Q: What does r2SCAN ΔSCF on r2SCAN+rVV10 geometries give for a C atom (bonded to 3 H and N; C-N 1.50 Å) of intact adsorbed Ta(NMe2)5 on adsorbate-free β-Si<sub>3</sub>N<sub>4</sub>(0001) (adsorbed at a surface density of 0.67 × 10¹⁴ per cm²) (remark: not checked against measurements; the surface is metastable, as it has a lower form; at best metastable, as a reacted form is lower)?
A: The C 1s BE shift, ref. C bonded to 3 H and N in gaseous Ta(NMe2)5 is -0.28 eV, the initial-state part of the C 1s shift (relative to C bonded to 3 H and N in gaseous Ta(NMe2)5) is 0.89 eV and the final-state (screening) part of the C 1s shift (relative to C bonded to 3 H and N in gaseous Ta(NMe2)5) is -1.17 eV.

Q: What does RPBE ΔSCF on r2SCAN+rVV10 geometries give for a C atom (bonded to 2 C and O) of intact adsorbed hexafluoroacetylacetone (enol) on TiN(111) with a full NH adlayer extending the nitrogen sublattice (adsorbed at a surface density of 1.08 × 10¹⁴ per cm²) (remark: not checked against measurements; an idealized termination; a bond of the surface opens)?
A: The core-level C 1s binding-energy shift (relative to C bonded to O and 2 C in gaseous Hhfac, 1.23, 1.43 and 1.54 Å from its heavy neighbours, after adding the adsorbate-free surface's work function) is -5.63 eV.